We ran DFT (r2SCAN) on a Ga atom (bonded to 4 O and 1 H; to 4 O without the defect; 1.80 Å from the defect) at interstitial H (charge -1; as H on metal; nearest metals Zn at 1.7 Å, Ga at 1.8 Å, Zn at 2.7 Å, Ga at 2.9 Å and Zn at 3.0 Å) in amorphous InGaZnO4 (remark: such values missed their lab check; a learned potential made the glass; usually not the lowest form at this charge) and found that its quadrupole coupling C_Q of ⁷¹Ga is 20.2 MHz and its field-gradient asymmetry η is 0.07.